Computed values

Compound, Symmetry, System, Functional, Remark, Result
Ni9In2Sb, "P4/mmm, No. 123", -, r²SCAN, -, average DOS within approximately ±0.4 eV of the Fermi level 0.703 states/eV per atom; spin polarization ratio near the Fermi energy -31.95 %; maximum local spin moment 0.357 μ_B
h-ScRuSi, -, -, r²SCAN, -, average DOS within approximately ±0.4 eV of the Fermi level 0.262 states/eV per atom
NiCu3Ru5, "Imm2, No. 44", -, vdW-DF3-opt1, -, average DOS within approximately ±0.4 eV of the Fermi level 0.968 states/eV per atom
W6PtNi, "P4/mmm, No. 123", "Fe_Ni defect, 1-in-4 replacement", r²SCAN, -, average DOS within approximately ±0.4 eV of the Fermi level 0.763 states/eV per atom; spin polarization ratio near the Fermi energy -4.63 %; maximum local spin moment 2.617 μ_B
RhPt2ZnO6, "Cmmm, No. 65", -, r²SCAN, -, average DOS within approximately ±0.4 eV of the Fermi level 0.206 states/eV per atom; spin polarization ratio near the Fermi energy -54.38 %; maximum local spin moment 0.315 μ_B
AuZn4Ga, "P4/mmm, No. 123", -, r²SCAN+D3(BJ), -, average DOS within approximately ±0.4 eV of the Fermi level 0.210 states/eV per atom
NbMoAg2Al4, Pmm2, "Cu substituting for Ag (next to 2 Ag, 6 Al, 2 Mo and 2 Nb), 1 in 8", GGA-PBEsol, -, average DOS within approximately ±0.4 eV of the Fermi level 0.645 states/eV per atom
BaY3Ru, "P63/mmc, No. 194", "V_Ba^0 defect, 30-atom simulation cell", optB88-vdW, -, average DOS within approximately ±0.4 eV of the Fermi level 1.006 states/eV per atom
Ca5MgGa2, Fmmm, -, HSE, -, average DOS within approximately ±0.4 eV of the Fermi level 0.684 states/eV per atom
NbPtSi, "Pnma, No. 62", "Cu_Pt defect, 1-in-8 replacement", HSE, -, average DOS within approximately ±0.4 eV of the Fermi level 0.373 states/eV per atom
Sc2HfRu3, "P4/mmm, No. 123", -, r²SCAN+SOC, -, average DOS within approximately ±0.4 eV of the Fermi level 0.662 states/eV per atom
ZrTiFe2, "P4/mmm, No. 123", "Mg_Ti defect, 1-in-8 replacement", r²SCAN, -, average DOS within approximately ±0.4 eV of the Fermi level 0.301 states/eV per atom
W5MoIr5Cu, "Pm, No. 6", "V_W^0 defect (site 1 of 5), 24-atom simulation cell", r²SCAN+SOC, -, average DOS within approximately ±0.4 eV of the Fermi level 0.703 states/eV per atom
Mn5ZnGa4, "P4/mmm, No. 123", -, r²SCAN, -, average DOS within approximately ±0.4 eV of the Fermi level 0.499 states/eV per atom; spin polarization ratio near the Fermi energy -28.16 %; maximum local spin moment 3.346 μ_B
Sc2Ni6B, "Fm-3m, No. 225", -, HSE, "doubtful: the average over energy may be far from the value at the Fermi level itself, and can even change the other way", average DOS within approximately ±0.4 eV of the Fermi level 0.404 states/eV per atom
Ca2HfPt7P3, "I-4m2, No. 119", -, MVS, -, average DOS within approximately ±0.4 eV of the Fermi level 0.299 states/eV per atom